Computed values

| compound | space group | functional | net magnetization [T] | spin polarization at EF [%] |
|---|---|---|---|---|
| intermetallic CrFe2 | P-3m1 | r2SCAN meta-GGA | 1.38 | 40 |